Calculated properties

Task: estimate the DFT-LDA result for AuKH2 (R-3m, No. 166) (remark: doubtful: it relaxed to a cell whose proportions differ from the given one's by over 8%).
Answer: wavenumber of the lowest-lying optical phonon at the Brillouin zone centre (negative if imaginary) 115.2 cm⁻¹

Task: estimate the r2SCAN meta-GGA result for RhMo3 (Pm-3n, No. 223).
Answer: mean atomic volume 15 Å^3/atom